DFT results

According to rev-vdW-DF2, an ordered monolayer of the thiol C8H18S (R-SH → RS* + H*, R = octyl, H* on a surface anion) on bare rutile SnO2(110) (surface density 3.11 molecules per nm², 2 in each cell) (remark: this kind of calculation missed its lab check; sensitive to the slab's thickness) has a monolayer thickness d between the uppermost atoms of the uncoated substrate and of the molecules, neglecting H of 6.7 Å.

At the HSE06 level, a manganese-on-hafnium substitution (MnHf) in monoclinic HfO₂ (charge -1, spin 2, about C1 symmetry, nucleus: Hf with 7 O at 2.04 to 2.27 Å, 3.3 Å from the atom with the most spin) (remark: hardly checked against measurements for such a metal; the isotropic part lacks core polarization) shows a principal component of A(¹⁷⁷Hf) with the smallest absolute value of 2.16 MHz, a ¹⁷⁷Hf principal hyperfine coupling constant (middle by magnitude) of 2.49 MHz and a ¹⁷⁷Hf A-tensor eigenvalue of largest magnitude of 2.93 MHz.

At the r2SCAN level, the Σ33 (714)[11-2] symmetric tilt grain boundary in diamond-cubic Si (remark: not checked against measurements) shows a work of cohesion of the perfect crystal across the grain-boundary planes of 3.29 J/m2.

At the ωB97X-D3(BJ) level, the transition state of the gas-phase ligand exchange PtCl2(CO)2 + Al(CH3)3 → Pt(CH3)Cl(CO)2 + Al(CH3)2Cl (singlet path) shows a forming Al–Cl bond length of 2.32 Å and a Mayer bond order (MBO) of the Al–Cl bond being formed of 0.54.

According to r2SCAN+rVV10, the reaction AlCl3(py)* + 3 H* (on O) → Al vacancy holding 3 H + AlCl3(py)(g) (py = pyridine) at a top Al atom (originally bonded to 3 O) on clean amorphous Al₂O₃ surface (periodic surface cell, 1.11 nm² in area) (remark: not checked against measurements; one patch of a glass that a learned potential made) has an energy change on desorption of the etch product of 2.41 eV.

At the r2SCAN ΔSCF on r2SCAN+rVV10 geometries level, a Sn atom (in C6H17N3Sn; bonded to 3 N, and to O of the surface) of the adsorbed product of the step O-Sn(NMe2)3* + H → O-Sn(NMe2)2(NMeCH2)* + H2 (earlier: Sn(NMe2)4 binds at O-H and loses NMe2 as HNMe2) on α-cristobalite SiO2(101) with 4.9 single silanols per nm² (coverage 0.61 per nm²) (remark: its lab check passed, but had no case like this; its calibration, in a metal, may not carry over; the product may have lower forms; less sure, as electrons probably drifted into a level that the hole pulls down) shows a Sn 3d5/2 core-electron binding energy (CEBE) from the adsorbate-free substrate's vacuum level on a scale anchored to one measured line of 492.66 eV.

At the r2SCAN on r2SCAN+rVV10 geometries level, a surface Ge atom (bonded to H and 3 Ge; 0.4 Å below the adsorbate-free surface's top heavy atom) beside reacted HBr (split into Br (on Ge) and H (on Ge)) on bare Ge(100) in the p(2×2) buckled-dimer reconstruction (surface concentration Γ = 0.78 nm⁻²) (remark: other products may be lower) shows a ground-state q_Bader(Ge) of 0.33 e and a Bader charge on core-ionised Ge, counting the hole's positive charge of 0.02 e.

According to LAK on r2SCAN geometries, an O atom (bonded to 4 In; 3.65 Å from the defect) (the lower in coupling of 2 such) at an O vacancy (charge +2; the missing O was bonded to 3 In; nearest metals In at 2.2 Å, In at 2.6 Å, In at 2.7 Å, In at 3.4 Å and In at 3.7 Å) in In₂O₃ in the amorphous state (remark: such values missed their lab check; a learned potential made the glass; includes a lasting rearrangement of the glass) has a ¹⁷O quadrupole coupling constant (C_Q) of -2.48 MHz.

At the rev-vdW-DF2//r2SCAN+rVV10 level, a full inhibitor layer of aniline (bound by aniline → C6H6N* + ½ H2) on O-precovered Ru(0001) (θ = 0.25 ML, hcp hollows, 2×2 structure) (supercell area 1.76 nm², surface density 4.0 molecules per nm²) (remark: r2SCAN+rVV10 missed its lab check on layers' densities and losses) shows a mean ΔE_rxn per molecule of -0.98 eV and a reaction energy for returning the most weakly bound molecule to the layer of -0.92 eV.

At the CCSD(T)//ωB97X-D3(BJ) level, the formation of CH₃Si(CH₃)₂SiH₂Cl from SiH(CH₃)₃ and SiHCl via gas-phase insertion shows a 298 K reaction enthalpy of -184.0 kJ mol⁻¹.

At the r2SCAN-D4/SMD//B3LYP-D4 with 12 explicit outer waters level, the complexation equilibrium [Ga(H₂PO₄)(H₂O)₅]²⁺ + H₂PO₄⁻ ⇌ [Ga(H₂PO₄)₂(H₂O)₄]⁺ + H₂O in water (ligand, in any protonation state: phosphate) (remark: the same calculation in ωB97M-V/SMD missed its lab check; the method's mean absolute error on like measurements is 1.9 log units) shows a log10 of the stability constant at 25 °C of -1.2.

According to harmonic transition-state theory on r2SCAN+rVV10//rev-vdW-DF2, NH₃* + Cl* → NH₂* + HCl* on the Si-terminated (101̄1) surface of hexagonal MoSi₂ (remark: the same calculation in rev-vdW-DF2 missed its lab check on barriers; the barrier may be too low, as DFT didn't follow the whole path) has a base-10 logarithm of the per-site forward rate constant in s⁻¹ at 200 °C and unit coverages of -2.2, a base-10 logarithm of the per-site forward rate constant in s⁻¹ at 300 °C and unit coverages of 0.5, a base-10 logarithm of the per-site forward rate constant in s⁻¹ at 400 °C and unit coverages of 2.5 and a base-10 logarithm of the per-site reverse rate constant in s⁻¹ at 300 °C and unit coverages of 6.2.

At the HSE06 level, tantalum in an interstitial position (Taᵢ) in c-BP (chemical potentials referenced to the elemental phases) (remark: a lower state may be missing; a hybrid suits this metal reservoir poorly; not checked against measurements) shows a formation energy for E_F in the middle of the band gap of 7.00 eV, a ground-state defect charge for E_F − E_V = E_g/2 of 1 e, a formation energy in the +2 charge state with the Fermi level at the valence band maximum of 5.89 eV, a formation energy in the +1 charge state with the Fermi level at the valence band maximum of 6.02 eV, a formation energy in the 0 charge state with the Fermi level at the valence band maximum of 7.18 eV and a formation energy in the -1 charge state with the Fermi level at the valence band maximum of 8.73 eV.

According to DD-r2SCAN, a gallium vacancy (VGa) in GaInO₄Zn [P2/m] (no cation disorder, net spin moment 0 μB in charge state -1 and 1 μB in charge state -2, charge state -1 being a metastable configuration) (remark: one charge is never the lowest (negative U); the same atoms are lower as another defect; a lower electronic state was found; such values missed their lab check) has a classical (Franck-Condon) emission energy for radiative electron capture at charge -1 of 3.05 eV and a vertical valence-band-to-defect transition energy, initial charge -1 of 1.04 eV.

At the ωB97M-V/C-PCM//B3LYP-D4 level, the aqueous cleavage of the Ge-H bond of GeH(GeH3)2-H (a cluster model of germanium) by NH2O⁻ (3 further explicit waters, etchant at 1 mol/L, direct path with no adduct) (remark: this method missed its lab check; the change with temperature is unreliable; ωB97M-V's barriers for Ge and SiGe are far above those from measured etch rates) shows a log10 k (Eyring, per bond, k in s⁻¹, 80 °C, 1 M etchant) of -6.2.

According to binary-encounter-Bethe (BEB) theory on Hartree-Fock orbitals with an ωB97M-V threshold, gaseous AlH2(SH) (name: dihydrido(sulfanyl)aluminium) (remark: not checked against measurements) has an electron collisional ionisation rate coefficient in a Maxwellian plasma with kT_e = 2 eV of 2.4e-16 m³/s, an electron collisional ionisation rate coefficient in a Maxwellian plasma with kT_e = 3 eV of 2.1e-15 m³/s, an electron collisional ionisation rate coefficient in a Maxwellian plasma with kT_e = 5 eV of 1.3e-14 m³/s and an electron collisional ionisation rate coefficient in a Maxwellian plasma with kT_e = 10 eV of 6.5e-14 m³/s.